Computed values

wurtzite zinc oxide, Li-Cu pair (Li_Zn–Cu_Zn), charge 0, spin 1, about Cs symmetry, nucleus: Zn with 4 O at 1.96 to 2.01 Å, 3.3 Å from the atom with the most spin, mean of 2 alike by HSE06 => eQV_zz/h (⁶⁷Zn) 8.72 MHz, asymmetry parameter η 0.19, integrated spin magnetization in the atom's Voronoi volume 0.001 electrons, Ns↑ − Ns↓ in the atom's PAW sphere -0.001 electrons, p-orbital spin population in the atom's PAW sphere -0.001 electrons, integrated d spin density inside the atomic PAW sphere 0.004 electrons